Calculated properties

Q: What does HSE06-D3(BJ)//r²SCAN+rVV10 give for the reaction CuCl(py)* + H* (on O) → Cu vacancy holding 1 H + CuCl(py)(g) (py = pyridine) at a top Cu atom (originally bonded to 1 O) on clean Cu2O(111) surface (1.24 nm² cell) (remark: not checked against measurements; its electronic state is in doubt)?
A: The etch product desorption energy is 3.10 eV.

Task: estimate the r²SCAN+rVV10 result for an O vacancy near the interface of SiO2 on Si0.75Ge0.25(001) strained to Si (5.7 Å into the amorphous SiO2 from interface 1, total charge 0, reaction: Si-Si + HCl → Si-Cl + H-Si) (remark: one path at one site in one model; an end point may not be fully relaxed; may include a change elsewhere in the stack; more than one step, with one saddle converged; not checked against measurements).
Answer: energy of the transition state with respect to the neutral site plus free HCl 1.10 eV

Q: What does r2SCAN give for N at an interstitial site in ordered Hf0.5Zr0.5O2 (No. 7) (net spin 1 μB at charge -2 and 0 μB at charge -3) (remark: one charge is never the lowest (negative U); the same atoms are lower as another defect; this method missed its lab check)?
A: The charge-state transition level (3−/2−) referenced to the VBM is 2.06 eV and the charge-state transition level (3−/2−) under the CBM is 2.40 eV.

Task: estimate the r2SCAN result for orthorhombic palladium monosilicide (PdSi) (No. 62) (MnP-type structure, axes b < a < c, in tension along [100], other stresses relaxed) (remark: past the first instability in r2SCAN).
Answer: volume change at 15% tensile strain 2.4 %, volume change at 17.5% tensile strain 2.6 % and volume change at 20% tensile strain 2.8 %